Simulation summary

A sheet of BiSbI3Br3 was studied in HSEsol (remark: doubtful: it includes the strain energy of another functional's geometry), where its ΔE$_{mix}$ vs. isostructural 2D BiSbI$_6$ and 2D BiSbBr$_6$ equals 2.788 meV/atom.

A nanosheet of BiSbI$_5$Br was studied in HSE06 hybrid DFT (remark: doubtful: it includes the strain energy of another functional's geometry), where its ΔE$_{mix}$ vs. isostructural 2D BiSbI$_6$ and 2D BiSbBr$_6$ equals 1.556 meV/atom.